Relaxed structures from a DFT study of a neutral Se atom on Ge's site in Cl-covered Ge(110)

They can include metastable forms and reference structures, such as a clean host or a free molecule. Learned potentials proposed many of the starting structures, and made any amorphous part.

A slab (Cl12Ge107H12Se), relaxed in r2SCAN+rVV10 with the first 24 atoms held:
132
Lattice="12.0007 0 0 0 11.3144 0 0 0 32.5" pbc="T T F"
H 0 0.889 6
H 4 0.889 6
H 8.001 0.889 6
H 2 3.354 6
H 6 3.354 6
H 10.001 3.354 6
H 0 6.546 6
H 4 6.546 6
H 8.001 6.546 6
H 2 9.011 6
H 6 9.011 6
H 10.001 9.011 6
Ge 0 0 7.257
Ge 4 0 7.257
Ge 8.001 0 7.257
Ge 2 4.243 7.257
Ge 6 4.243 7.257
Ge 10.001 4.243 7.257
Ge 0 5.657 7.257
Ge 4 5.657 7.257
Ge 8.001 5.657 7.257
Ge 2 9.9 7.257
Ge 6 9.9 7.257
Ge 10.001 9.9 7.257
Ge 4 1.414 9.241
Ge 8.002 1.414 9.24
Ge 12 1.414 9.24
Ge 1.999 2.825 9.234
Ge 6.001 2.825 9.234
Ge 10.001 2.827 9.236
Ge 0 7.072 9.241
Ge 4 7.075 9.233
Ge 8 7.072 9.241
Ge 1.999 8.485 9.235
Ge 6.001 8.485 9.235
Ge 10.001 8.484 9.236
Ge 4 0.001 11.239
Ge 8.002 0.001 11.238
Ge 11.999 0.001 11.238
Ge 2 4.241 11.223
Ge 6.001 4.241 11.223
Ge 10.001 4.243 11.227
Ge 0.001 5.656 11.238
Ge 4 5.655 11.22
Ge 8 5.656 11.238
Ge 1.999 9.901 11.227
Ge 6.002 9.901 11.227
Ge 10.001 9.899 11.228
Ge 4 1.415 13.243
Ge 8.003 1.415 13.241
Ge 11.998 1.415 13.241
Ge 1.997 2.83 13.22
Ge 6.003 2.83 13.22
Ge 10.001 2.832 13.224
Ge 0 7.068 13.242
Ge 4 7.07 13.212
Ge 8.001 7.067 13.242
Ge 1.999 8.484 13.219
Ge 6.001 8.484 13.219
Ge 10.001 8.481 13.221
Ge 1.998 4.247 15.211
Ge 6.003 4.247 15.211
Ge 10.001 4.239 15.225
Ge 4 5.66 15.207
Ge 1.995 9.9 15.212
Ge 6.005 9.9 15.212
Ge 10.001 9.894 15.215
Ge 4 11.31 15.246
Ge 8.005 11.311 15.244
Ge 11.996 11.311 15.244
Ge 8.005 5.662 15.256
Ge 11.996 5.662 15.256
Ge 1.993 2.814 17.19
Ge 6.008 2.814 17.19
Ge 10.001 2.815 17.213
Ge 4 7.086 17.191
Ge 1.996 8.49 17.203
Ge 6.004 8.49 17.203
Ge 10.001 8.508 17.228
Ge 0.001 1.4 17.259
Ge 4 1.41 17.255
Ge 7.999 1.4 17.259
Ge 8.006 7.076 17.272
Ge 11.995 7.076 17.273
Ge 2.008 4.251 19.15
Ge 5.993 4.251 19.149
Ge 10.001 4.229 19.201
Ge 4 5.657 19.16
Ge 2.009 9.886 19.206
Ge 5.992 9.885 19.207
Ge 10.001 9.953 19.21
Ge 0.031 0.021 19.305
Ge 7.97 0.021 19.304
Ge 8.004 5.645 19.284
Ge 11.998 5.645 19.284
Ge 4 11.307 19.271
Ge 2.067 2.869 21.149
Ge 5.934 2.869 21.149
Ge 2.074 8.388 21.128
Ge 5.927 8.388 21.128
Ge 10.001 8.485 21.14
Ge 10.001 2.791 21.169
Ge 4 1.404 21.3
Ge 0.051 1.463 21.336
Ge 7.95 1.463 21.336
Ge 4 6.869 21.264
Ge 0.005 7.108 21.279
Ge 7.996 7.108 21.279
Ge 10.001 4.245 23.092
Ge 2.063 4.336 23.101
Ge 5.938 4.336 23.101
Ge 2.034 9.822 23.072
Ge 5.967 9.822 23.071
Ge 10.001 9.931 23.069
Ge 0.003 5.635 23.27
Ge 7.998 5.634 23.27
Ge 0.045 11.202 23.256
Ge 4 11.207 23.257
Ge 7.955 11.202 23.256
Se 4 5.811 23.709
Cl 1.976 2.953 24.722
Cl 6.025 2.952 24.721
Cl 10.001 2.969 24.816
Cl 2.118 8.537 24.802
Cl 5.883 8.537 24.802
Cl 10.001 8.655 24.797
Cl 0.057 0.402 25.348
Cl 4 0.444 25.337
Cl 7.944 0.401 25.348
Cl 8.017 6.108 25.366
Cl 11.984 6.109 25.366
Cl 4.001 5.33 26.046

A slab (Cl12Ge107H12Se), relaxed in r2SCAN+rVV10 with the first 24 atoms held:
132
Lattice="12.0007 0 0 0 11.3144 0 0 0 32.5" pbc="T T F"
H 0 0.889 6
H 4 0.889 6
H 8.001 0.889 6
H 2 3.354 6
H 6 3.354 6
H 10.001 3.354 6
H 0 6.546 6
H 4 6.546 6
H 8.001 6.546 6
H 2 9.011 6
H 6 9.011 6
H 10.001 9.011 6
Ge 0 0 7.257
Ge 4 0 7.257
Ge 8.001 0 7.257
Ge 2 4.243 7.257
Ge 6 4.243 7.257
Ge 10.001 4.243 7.257
Ge 0 5.657 7.257
Ge 4 5.657 7.257
Ge 8.001 5.657 7.257
Ge 2 9.9 7.257
Ge 6 9.9 7.257
Ge 10.001 9.9 7.257
Ge -0.001 1.414 9.241
Ge 4 1.414 9.241
Ge 8.002 1.414 9.241
Ge 1.999 2.825 9.235
Ge 6.002 2.825 9.236
Ge 10.001 2.827 9.235
Ge 0 7.072 9.24
Ge 4 7.074 9.232
Ge 8.001 7.072 9.24
Ge 2 8.485 9.234
Ge 6.001 8.485 9.234
Ge 10.001 8.484 9.236
Ge 4.001 0 11.24
Ge 8.003 0 11.238
Ge 11.999 0 11.238
Ge 1.999 4.241 11.227
Ge 6.002 4.241 11.227
Ge 10.001 4.243 11.226
Ge 0 5.657 11.236
Ge 4.001 5.654 11.217
Ge 8.001 5.657 11.236
Ge 1.999 9.9 11.226
Ge 6.003 9.9 11.225
Ge 10.001 9.898 11.229
Ge 4.001 1.414 13.244
Ge 8.004 1.415 13.242
Ge 11.998 1.415 13.242
Ge 1.998 2.827 13.224
Ge 6.003 2.827 13.225
Ge 10.001 2.831 13.222
Ge 4.001 7.072 13.206
Ge 8.004 7.066 13.242
Ge 11.998 7.066 13.242
Ge 1.997 8.483 13.217
Ge 6.004 8.483 13.217
Ge 10.001 8.486 13.227
Ge 1.994 4.239 15.222
Ge 6.007 4.239 15.222
Ge 10.001 4.229 15.227
Ge 4 5.645 15.19
Ge 1.994 9.907 15.204
Ge 6.008 9.907 15.204
Ge 10.001 9.901 15.222
Ge 8.003 0.006 15.25
Ge 11.999 0.006 15.251
Ge 8.007 5.656 15.252
Ge 11.995 5.656 15.252
Ge 4.001 11.312 15.25
Ge 4 7.119 17.137
Ge 2.005 2.826 17.22
Ge 5.996 2.826 17.22
Ge 10.001 2.806 17.22
Ge 1.98 8.491 17.19
Ge 6.02 8.491 17.19
Ge 10.001 8.507 17.227
Ge 0.009 1.401 17.276
Ge 4 1.406 17.264
Ge 7.992 1.401 17.276
Ge 8.014 7.066 17.264
Ge 11.987 7.066 17.264
Ge 4 5.628 19.048
Ge 1.99 4.23 19.22
Ge 6.009 4.23 19.221
Ge 10 4.207 19.208
Ge 2.013 9.909 19.176
Ge 5.987 9.909 19.176
Ge 10 9.928 19.221
Ge 0.017 0.019 19.327
Ge 4 0.018 19.304
Ge 7.983 0.02 19.327
Ge 8.01 5.635 19.266
Ge 11.991 5.635 19.266
Se 4 6.96 21.135
Ge 1.951 8.436 21.12
Ge 6.049 8.436 21.12
Ge 10 8.434 21.138
Ge 10 2.775 21.181
Ge 0.068 1.481 21.335
Ge 4 1.464 21.307
Ge 7.932 1.481 21.335
Ge 2.054 2.938 21.289
Ge 5.946 2.939 21.289
Ge 8.022 6.978 21.328
Ge 11.978 6.978 21.328
Ge 10 4.221 23.107
Ge 2.043 9.83 23.112
Ge 5.956 9.83 23.112
Ge 10 9.882 23.058
Ge 0.02 11.193 23.224
Ge 4 11.235 23.25
Ge 7.98 11.193 23.224
Ge 2.291 4.402 23.261
Ge 5.708 4.403 23.262
Ge 0.081 5.443 23.284
Ge 7.919 5.444 23.284
Ge 3.999 6.133 24.158
Cl 1.899 2.855 24.735
Cl 6.101 2.857 24.737
Cl 10 2.88 24.789
Cl 10.001 8.642 24.801
Cl 2.025 8.636 24.903
Cl 5.975 8.636 24.902
Cl 0.03 0.326 25.329
Cl 7.969 0.325 25.329
Cl 4 0.411 25.339
Cl 8.031 6.099 25.34
Cl 11.97 6.099 25.339
Cl 3.998 5.403 26.223

A slab (Cl12Ge107H12Se), relaxed in r2SCAN+rVV10 with the first 24 atoms held:
132
Lattice="12.0007 0 0 0 11.3144 0 0 0 32.5" pbc="T T F"
H 0 0.889 6
H 4 0.889 6
H 8.001 0.889 6
H 2 3.354 6
H 6 3.354 6
H 10.001 3.354 6
H 0 6.546 6
H 4 6.546 6
H 8.001 6.546 6
H 2 9.011 6
H 6 9.011 6
H 10.001 9.011 6
Ge 0 0 7.257
Ge 4 0 7.257
Ge 8.001 0 7.257
Ge 2 4.243 7.257
Ge 6 4.243 7.257
Ge 10.001 4.243 7.257
Ge 0 5.657 7.257
Ge 4 5.657 7.257
Ge 8.001 5.657 7.257
Ge 2 9.9 7.257
Ge 6 9.9 7.257
Ge 10.001 9.9 7.257
Ge -0.001 1.414 9.241
Ge 4 1.414 9.241
Ge 8.001 1.414 9.241
Ge 1.999 2.826 9.236
Ge 6.001 2.825 9.236
Ge 10.001 2.827 9.236
Ge 0 7.072 9.24
Ge 4 7.075 9.232
Ge 8.001 7.072 9.24
Ge 1.999 8.485 9.235
Ge 6.001 8.485 9.235
Ge 10.001 8.484 9.236
Ge 4 0 11.24
Ge 8.002 0.001 11.239
Ge 11.999 0.001 11.239
Ge 1.999 4.241 11.227
Ge 6.001 4.241 11.227
Ge 10.001 4.243 11.226
Ge 0 5.657 11.236
Ge 4 5.654 11.218
Ge 8.001 5.657 11.236
Ge 1.998 9.901 11.226
Ge 6.002 9.901 11.226
Ge 10.001 9.898 11.228
Ge 4 1.415 13.244
Ge 8.003 1.415 13.242
Ge 11.998 1.415 13.242
Ge 1.998 2.828 13.225
Ge 6.003 2.828 13.225
Ge 10.001 2.831 13.222
Ge 4 7.072 13.208
Ge 8.003 7.067 13.241
Ge 11.998 7.067 13.241
Ge 1.997 8.483 13.218
Ge 6.004 8.483 13.218
Ge 10.001 8.486 13.225
Ge 1.995 4.241 15.222
Ge 6.006 4.241 15.222
Ge 10.001 4.23 15.227
Ge 4 5.648 15.194
Ge 1.993 9.908 15.205
Ge 6.007 9.908 15.205
Ge 10.001 9.902 15.219
Ge 4 11.313 15.249
Ge 8.003 0.006 15.25
Ge 11.998 0.006 15.25
Ge 8.007 5.657 15.251
Ge 11.995 5.657 15.251
Ge 4 7.119 17.145
Ge 2.005 2.826 17.219
Ge 5.995 2.826 17.218
Ge 10.001 2.808 17.22
Ge 1.979 8.492 17.191
Ge 6.021 8.492 17.19
Ge 10.001 8.507 17.223
Ge 0.009 1.403 17.275
Ge 4 1.406 17.262
Ge 7.992 1.403 17.275
Ge 8.014 7.067 17.264
Ge 11.987 7.067 17.264
Ge 4 5.627 19.057
Ge 1.99 4.229 19.219
Ge 6.011 4.229 19.219
Ge 10.001 4.207 19.21
Ge 2.011 9.91 19.177
Ge 5.989 9.91 19.177
Ge 10 9.929 19.214
Ge 0.016 0.021 19.326
Ge 4 0.016 19.299
Ge 7.984 0.021 19.326
Ge 8.01 5.636 19.266
Ge 11.991 5.636 19.266
Se 4 6.961 21.145
Ge 1.952 8.438 21.122
Ge 6.049 8.439 21.122
Ge 10.001 8.433 21.127
Ge 10 2.778 21.185
Ge 0.065 1.479 21.337
Ge 4 1.462 21.299
Ge 7.935 1.479 21.337
Ge 2.053 2.933 21.283
Ge 5.947 2.933 21.283
Ge 8.022 6.981 21.326
Ge 11.979 6.981 21.326
Ge 10.001 9.877 23.046
Ge 10 4.225 23.111
Ge 2.045 9.834 23.114
Ge 5.955 9.835 23.114
Ge 0.017 11.19 23.228
Ge 4 11.242 23.245
Ge 7.984 11.19 23.228
Ge 2.283 4.386 23.262
Ge 5.718 4.386 23.262
Ge 0.083 5.447 23.281
Ge 7.918 5.448 23.281
Ge 4 6.089 24.189
Cl 1.838 2.833 24.719
Cl 6.163 2.834 24.719
Cl 10 2.885 24.794
Cl 10.001 8.616 24.775
Cl 2.039 8.639 24.903
Cl 5.962 8.639 24.902
Cl 0.007 0.303 25.338
Cl 7.993 0.303 25.338
Cl 4 0.434 25.33
Cl 8.015 6.098 25.339
Cl 11.986 6.098 25.34
Cl 4 5.317 26.24

A slab (Cl12Ge107H12Se), relaxed in r2SCAN+rVV10 with the first 24 atoms held:
132
Lattice="12.0007 0 0 0 11.3144 0 0 0 32.5" pbc="T T F"
H 0 0.889 6
H 4 0.889 6
H 8.001 0.889 6
H 2 3.354 6
H 6 3.354 6
H 10.001 3.354 6
H 0 6.546 6
H 4 6.546 6
H 8.001 6.546 6
H 2 9.011 6
H 6 9.011 6
H 10.001 9.011 6
Ge 0 0 7.257
Ge 4 0 7.257
Ge 8.001 0 7.257
Ge 2 4.243 7.257
Ge 6 4.243 7.257
Ge 10.001 4.243 7.257
Ge 0 5.657 7.257
Ge 4 5.657 7.257
Ge 8.001 5.657 7.257
Ge 2 9.9 7.257
Ge 6 9.9 7.257
Ge 10.001 9.9 7.257
Ge 4 1.414 9.242
Ge 8.003 1.414 9.241
Ge 11.999 1.414 9.241
Ge 1.998 2.824 9.235
Ge 6.003 2.824 9.235
Ge 10.001 2.828 9.237
Ge 0 7.071 9.242
Ge 4 7.078 9.222
Ge 8.001 7.071 9.242
Ge 1.998 8.486 9.238
Ge 6.002 8.486 9.238
Ge 10.001 8.484 9.237
Ge 4 0.001 11.243
Ge 8.004 0 11.239
Ge 11.997 0 11.239
Ge 1.998 4.241 11.225
Ge 6.003 4.241 11.225
Ge 10.001 4.241 11.233
Ge -0.001 5.658 11.24
Ge 4 5.652 11.195
Ge 8.002 5.658 11.24
Ge 1.997 9.903 11.232
Ge 6.003 9.903 11.232
Ge 10.001 9.896 11.23
Ge 4 1.414 13.249
Ge 8.005 1.407 13.246
Ge 11.997 1.408 13.246
Ge 1.993 2.823 13.22
Ge 6.007 2.823 13.22
Ge 10.001 2.829 13.232
Ge 4 7.078 13.171
Ge 8.004 7.069 13.246
Ge 11.998 7.069 13.246
Ge 1.996 8.487 13.228
Ge 6.005 8.487 13.228
Ge 10.001 8.489 13.232
Ge 4 5.618 15.118
Ge 1.982 4.239 15.212
Ge 6.019 4.24 15.212
Ge 10.001 4.23 15.238
Ge 2.001 9.898 15.232
Ge 5.999 9.898 15.232
Ge 10.001 9.901 15.23
Ge -0.001 0.002 15.261
Ge 4 0 15.257
Ge 8.002 0.002 15.261
Ge 8.012 5.666 15.261
Ge 11.989 5.666 15.261
Ge 4.001 7.11 17.02
Ge 2.002 2.807 17.195
Ge 5.998 2.807 17.195
Ge 10.001 2.819 17.239
Ge 1.985 8.498 17.245
Ge 6.016 8.498 17.245
Ge 10.001 8.526 17.248
Ge 0.001 1.393 17.294
Ge 4 1.393 17.282
Ge 8 1.393 17.294
Ge 8.014 7.081 17.274
Ge 11.987 7.081 17.274
Se 4 5.674 19.046
Ge 1.939 4.196 19.198
Ge 6.062 4.196 19.197
Ge 10.001 4.234 19.228
Ge 10.001 9.952 19.243
Ge 0.044 0.006 19.34
Ge 4 0.006 19.317
Ge 7.957 0.006 19.34
Ge 8.01 5.707 19.314
Ge 11.991 5.707 19.314
Ge 2.03 9.866 19.281
Ge 5.971 9.866 19.281
Ge 10.001 2.791 21.187
Ge 2.113 8.368 21.213
Ge 5.888 8.368 21.212
Ge 10.001 8.476 21.165
Ge 4 1.447 21.33
Ge 0.07 1.495 21.337
Ge 7.93 1.494 21.337
Ge 2.082 2.945 21.305
Ge 5.918 2.945 21.305
Ge 0.016 7.117 21.345
Ge 7.985 7.117 21.344
Ge 4.001 6.794 21.616
Ge 10 4.253 23.101
Ge 2.021 9.863 23.113
Ge 5.979 9.863 23.112
Ge 10.001 9.956 23.069
Ge 2.178 4.428 23.263
Ge 5.822 4.428 23.262
Ge 0.029 5.555 23.263
Ge 7.971 5.556 23.263
Ge 0.036 11.242 23.273
Ge 4 11.233 23.275
Ge 7.965 11.242 23.273
Ge 4 5.981 23.976
Cl 1.88 2.953 24.814
Cl 6.121 2.952 24.813
Cl 10 2.964 24.816
Cl 10.001 8.713 24.815
Cl 2.071 8.653 24.897
Cl 5.929 8.653 24.897
Cl 4 0.501 25.341
Cl 8.053 6.156 25.334
Cl 11.947 6.156 25.334
Cl 0.001 0.407 25.37
Cl 8 0.407 25.37
Cl 4.001 5.831 26.151

A slab (Cl12Ge107H12Se), relaxed in r2SCAN+rVV10 with the first 24 atoms held:
132
Lattice="12.0007 0 0 0 11.3144 0 0 0 32.5" pbc="T T F"
H 0 0.889 6
H 4 0.889 6
H 8.001 0.889 6
H 2 3.354 6
H 6 3.354 6
H 10.001 3.354 6
H 0 6.546 6
H 4 6.546 6
H 8.001 6.546 6
H 2 9.011 6
H 6 9.011 6
H 10.001 9.011 6
Ge 0 0 7.257
Ge 4 0 7.257
Ge 8.001 0 7.257
Ge 2 4.243 7.257
Ge 6 4.243 7.257
Ge 10.001 4.243 7.257
Ge 0 5.657 7.257
Ge 4 5.657 7.257
Ge 8.001 5.657 7.257
Ge 2 9.9 7.257
Ge 6 9.9 7.257
Ge 10.001 9.9 7.257
Ge 4 1.414 9.244
Ge 8.003 1.412 9.242
Ge 11.999 1.412 9.242
Ge 1.998 2.826 9.239
Ge 6.003 2.826 9.239
Ge 10.001 2.827 9.237
Ge 0.001 7.071 9.241
Ge 4 7.077 9.222
Ge 7.999 7.071 9.241
Ge 1.999 8.486 9.234
Ge 6.001 8.486 9.234
Ge 10.001 8.48 9.235
Ge 4 -0.001 11.244
Ge 2 4.241 11.234
Ge 6.001 4.24 11.234
Ge 10.001 4.246 11.228
Ge 0.001 5.659 11.241
Ge 4 5.654 11.204
Ge 8 5.658 11.241
Ge 1.996 9.902 11.226
Ge 6.005 9.902 11.227
Ge 10.001 9.889 11.229
Ge 8.008 11.312 11.241
Ge 11.993 11.312 11.241
Ge 4.001 1.416 13.248
Ge 8.011 1.411 13.244
Ge 11.99 1.411 13.244
Ge 1.995 2.822 13.23
Ge 6.006 2.823 13.232
Ge 10.001 2.836 13.225
Ge 4 7.081 13.18
Ge 1.992 8.482 13.218
Ge 6.009 8.482 13.218
Ge 10.001 8.489 13.238
Ge 8.006 7.064 13.252
Ge 11.995 7.064 13.251
Ge 4 5.604 15.099
Ge 1.992 4.228 15.233
Ge 6.009 4.228 15.233
Ge 10 4.228 15.237
Ge 1.996 9.919 15.197
Ge 6.006 9.918 15.197
Ge 10.001 9.894 15.243
Ge 4.001 0.01 15.262
Ge 8.009 0.012 15.267
Ge 11.993 0.011 15.267
Ge 8.002 5.651 15.263
Ge 11.999 5.65 15.262
Ge 2.013 2.832 17.249
Ge 5.988 2.832 17.249
Ge 10.001 2.814 17.237
Ge 10.001 8.476 17.238
Ge 1.902 8.567 17.209
Ge 6.099 8.567 17.21
Ge 0.01 1.407 17.298
Ge 4.001 1.403 17.287
Ge 7.991 1.407 17.298
Ge 8.006 7.038 17.292
Ge 11.996 7.038 17.291
Se 4 7.065 17.258
Ge 10.001 4.225 19.225
Ge 2.01 9.892 19.243
Ge 5.991 9.893 19.243
Ge 10.001 9.898 19.221
Ge 2.006 4.219 19.261
Ge 5.995 4.219 19.262
Ge 0.007 5.631 19.324
Ge 7.994 5.631 19.324
Ge 0.004 11.306 19.327
Ge 4.001 11.313 19.314
Ge 7.997 11.307 19.327
Ge 4.001 5.58 19.532
Ge 1.99 2.792 21.215
Ge 6.011 2.792 21.216
Ge 10.001 2.785 21.19
Ge 2.004 8.432 21.189
Ge 5.997 8.432 21.189
Ge 10.001 8.453 21.175
Ge 4 1.423 21.334
Ge 8.006 7.064 21.335
Ge 11.995 7.064 21.334
Ge 8.005 1.397 21.371
Ge 11.997 1.397 21.37
Ge 4 7.055 21.464
Ge 2.022 4.242 23.146
Ge 5.979 4.242 23.147
Ge 10.001 4.228 23.12
Ge 1.999 9.881 23.116
Ge 6.002 9.881 23.116
Ge 10.001 9.857 23.133
Ge 0.005 5.555 23.299
Ge 7.996 5.555 23.299
Ge 4 11.215 23.278
Ge 8.012 11.196 23.329
Ge 11.989 11.196 23.329
Ge 4.001 5.598 23.471
Cl 1.929 2.922 24.838
Cl 6.072 2.922 24.839
Cl 10.001 2.925 24.826
Cl 2.068 8.555 24.806
Cl 5.932 8.555 24.806
Cl 10.001 8.558 24.838
Cl 4 0.424 25.366
Cl 8.016 0.363 25.428
Cl 11.985 0.363 25.428
Cl 0.007 6.064 25.393
Cl 7.994 6.064 25.393
Cl 4 5.97 25.601

A slab (Cl12Ge107H12Se), relaxed in r2SCAN+rVV10 with the first 24 atoms held:
132
Lattice="12.0007 0 0 0 11.3144 0 0 0 32.5" pbc="T T F"
H 0 0.889 6
H 4 0.889 6
H 8.001 0.889 6
H 2 3.354 6
H 6 3.354 6
H 10.001 3.354 6
H 0 6.546 6
H 4 6.546 6
H 8.001 6.546 6
H 2 9.011 6
H 6 9.011 6
H 10.001 9.011 6
Ge 0 0 7.257
Ge 4 0 7.257
Ge 8.001 0 7.257
Ge 2 4.243 7.257
Ge 6 4.243 7.257
Ge 10.001 4.243 7.257
Ge 0 5.657 7.257
Ge 4 5.657 7.257
Ge 8.001 5.657 7.257
Ge 2 9.9 7.257
Ge 6 9.9 7.257
Ge 10.001 9.9 7.257
Ge 4 1.418 9.242
Ge 8.013 1.414 9.237
Ge 11.989 1.414 9.237
Ge 1.992 2.818 9.233
Ge 6.009 2.818 9.232
Ge 10.001 2.836 9.235
Ge 4 7.081 9.222
Ge 8.005 7.067 9.245
Ge 11.996 7.067 9.245
Ge 1.992 8.482 9.238
Ge 6.008 8.482 9.238
Ge 10.001 8.488 9.242
Ge 4 5.567 11.118
Ge 4.001 0.007 11.245
Ge 8.013 0.009 11.242
Ge 11.989 0.009 11.243
Ge 1.983 4.217 11.233
Ge 6.018 4.217 11.232
Ge 10.001 4.233 11.241
Ge 0 5.654 11.246
Ge 8 5.654 11.245
Ge 1.992 9.919 11.215
Ge 6.01 9.92 11.215
Ge 10.001 9.889 11.246
Ge 2.002 2.82 13.246
Ge 6 2.819 13.245
Ge 10.001 2.821 13.244
Ge 9.999 8.47 13.244
Ge 1.879 8.58 13.233
Ge 6.122 8.58 13.234
Ge 0 1.401 13.264
Ge 4.001 1.404 13.26
Ge 8.002 1.4 13.264
Ge 8.007 7.049 13.262
Ge 11.994 7.049 13.262
Se 4.001 7.056 13.254
Ge 10.002 4.229 15.244
Ge 10.001 9.884 15.241
Ge 1.985 4.202 15.266
Ge 6.018 4.2 15.267
Ge 0.004 5.644 15.28
Ge 7.997 5.643 15.281
Ge 1.995 9.904 15.262
Ge 6.006 9.904 15.262
Ge 4.001 11.312 15.275
Ge 8.009 11.31 15.286
Ge 11.993 11.311 15.285
Ge 4.002 5.54 15.435
Ge 10.002 2.824 17.247
Ge 1.998 8.463 17.238
Ge 6.004 8.463 17.238
Ge 10.001 8.472 17.237
Ge 4.001 1.4 17.294
Ge 8.019 1.39 17.312
Ge 11.985 1.39 17.313
Ge 1.986 2.795 17.255
Ge 6.015 2.794 17.256
Ge 4.001 7.053 17.335
Ge 8.004 7.052 17.294
Ge 11.998 7.052 17.294
Ge 2.002 4.231 19.225
Ge 6 4.231 19.225
Ge 10.001 4.239 19.228
Ge 2 9.884 19.222
Ge 6.002 9.884 19.222
Ge 10.001 9.87 19.236
Ge 0.004 5.641 19.315
Ge 4.001 5.638 19.347
Ge 7.998 5.641 19.316
Ge 4.001 11.292 19.306
Ge 8.009 11.284 19.323
Ge 11.993 11.284 19.322
Ge 2.001 2.795 21.183
Ge 6 2.795 21.184
Ge 10.001 2.788 21.177
Ge 2.003 8.448 21.182
Ge 5.999 8.448 21.182
Ge 10.002 8.435 21.19
Ge 0.002 1.408 21.332
Ge 4.001 1.41 21.319
Ge 8 1.408 21.332
Ge 0.006 7.063 21.332
Ge 7.996 7.063 21.331
Ge 4.001 7.065 21.365
Ge 2.008 4.229 23.124
Ge 5.994 4.23 23.124
Ge 10.002 4.227 23.11
Ge 2.001 9.89 23.111
Ge 6.002 9.89 23.111
Ge 10.002 9.883 23.116
Ge 0.004 5.555 23.289
Ge 4.001 5.572 23.334
Ge 7.998 5.555 23.288
Ge -0.001 11.218 23.295
Ge 4.001 11.22 23.28
Ge 8.003 11.219 23.295
Cl 1.987 2.952 24.847
Cl 6.016 2.953 24.847
Cl 10.001 2.956 24.838
Cl 2.019 8.609 24.832
Cl 5.984 8.608 24.832
Cl 10.002 8.623 24.851
Cl 4.001 0.423 25.37
Cl 8.006 0.411 25.387
Cl 11.997 0.411 25.387
Cl 4.001 6.052 25.434
Cl 8.004 6.079 25.375
Cl 11.999 6.079 25.376

A slab (Cl11Ge107H12Se, net moment 0.5 μB), relaxed in r2SCAN+rVV10 with the first 24 atoms held:
131
Lattice="12.0007 0 0 0 11.3144 0 0 0 32.5" pbc="T T F"
H 0 0.889 6
H 4 0.889 6
H 8.001 0.889 6
H 2 3.354 6
H 6 3.354 6
H 10.001 3.354 6
H 0 6.546 6
H 4 6.546 6
H 8.001 6.546 6
H 2 9.011 6
H 6 9.011 6
H 10.001 9.011 6
Ge 0 0 7.257
Ge 4 0 7.257
Ge 8.001 0 7.257
Ge 2 4.243 7.257
Ge 6 4.243 7.257
Ge 10.001 4.243 7.257
Ge 0 5.657 7.257
Ge 4 5.657 7.257
Ge 8.001 5.657 7.257
Ge 2 9.9 7.257
Ge 6 9.9 7.257
Ge 10.001 9.9 7.257
Ge 0 1.414 9.241
Ge 4 1.415 9.24
Ge 8.001 1.414 9.241
Ge 2 2.827 9.237
Ge 6.001 2.827 9.237
Ge 10.001 2.828 9.237
Ge 0 7.071 9.241
Ge 4 7.073 9.238
Ge 8.001 7.071 9.241
Ge 2 8.484 9.237
Ge 6.001 8.484 9.237
Ge 10.001 8.485 9.238
Ge -0.001 0.001 11.239
Ge 4 0.002 11.239
Ge 8.001 0.001 11.239
Ge 1.999 4.241 11.231
Ge 6.001 4.241 11.231
Ge 10.001 4.242 11.232
Ge 0 5.658 11.24
Ge 4 5.656 11.231
Ge 8.001 5.658 11.24
Ge 2 9.9 11.229
Ge 6.001 9.9 11.229
Ge 10.001 9.899 11.233
Ge -0.001 1.412 13.245
Ge 4 1.412 13.247
Ge 8.001 1.412 13.245
Ge 1.999 2.829 13.231
Ge 6.002 2.829 13.231
Ge 10.001 2.829 13.231
Ge 0 7.069 13.245
Ge 4 7.071 13.229
Ge 8.001 7.069 13.245
Ge 1.999 8.486 13.226
Ge 6.001 8.486 13.226
Ge 10.001 8.485 13.232
Ge 1.996 4.245 15.228
Ge 6.004 4.245 15.228
Ge 10.001 4.241 15.231
Ge 4 5.657 15.229
Ge 1.998 9.899 15.226
Ge 6.002 9.899 15.226
Ge 10.001 9.894 15.234
Ge 4 0.001 15.258
Ge 8.005 5.663 15.259
Ge 11.996 5.663 15.259
Ge 8.004 11.312 15.254
Ge 11.998 11.312 15.254
Ge 1.993 2.821 17.218
Ge 6.008 2.821 17.218
Ge 10.001 2.827 17.225
Ge 4 7.08 17.224
Ge 1.992 8.485 17.22
Ge 6.009 8.485 17.22
Ge 10.001 8.501 17.247
Ge 4 1.414 17.273
Ge 8.002 1.407 17.268
Ge 11.999 1.407 17.268
Ge 8.009 7.067 17.282
Ge 11.992 7.068 17.282
Ge 1.98 4.233 19.21
Ge 6.02 4.233 19.21
Ge 10.001 4.222 19.23
Ge 4 5.604 19.184
Ge 2.001 9.904 19.208
Ge 6 9.904 19.207
Ge 10.001 9.936 19.236
Ge 0.013 0.024 19.31
Ge 7.987 0.024 19.31
Ge 8.016 5.655 19.31
Ge 11.986 5.655 19.31
Ge 4 11.312 19.292
Ge 4 7.072 21.121
Ge 2.04 2.823 21.199
Ge 5.961 2.823 21.2
Ge 10.001 2.801 21.21
Ge 1.992 8.461 21.169
Ge 6.009 8.461 21.168
Ge 10.001 8.524 21.215
Ge 4 1.389 21.336
Ge 8.022 7.101 21.323
Ge 11.979 7.101 21.322
Ge 0.026 1.434 21.354
Ge 7.975 1.433 21.354
Ge 2.021 4.33 23.11
Ge 5.98 4.33 23.111
Ge 10.001 4.251 23.142
Ge 2.027 9.847 23.141
Ge 5.974 9.846 23.14
Ge 10.001 9.949 23.179
Ge 8.017 5.658 23.338
Ge 11.985 5.658 23.337
Se 4 5.845 23.274
Ge 0.045 11.232 23.312
Ge 4.001 11.219 23.311
Ge 7.956 11.232 23.311
Cl 10.002 3.004 24.891
Cl 2.228 3.259 24.948
Cl 5.771 3.26 24.949
Cl 2.103 8.537 24.856
Cl 5.898 8.536 24.855
Cl 10.001 8.706 24.932
Cl 4.001 0.479 25.39
Cl 0.173 0.56 25.366
Cl 7.828 0.561 25.365
Cl 8.024 6.107 25.448
Cl 11.979 6.107 25.447
